When FeTaZr2 in P4mm, #99 is calculated with DFT-HSE06, the computed electronic band gap is 0.00 eV. When Ag2Cu3Pd2 in Cm, #8 is calculated with DFT-r2SCAN, the density ρ is 10.34 g cm⁻³, the mean nearest-neighbour distance is 2.652 Å, the lattice constant a is 8.769 Å, the b-axis lattice constant is 3.759 Å, the c lattice constant is 6.083 Å and the conventional unit cell angle β is 97.50 deg.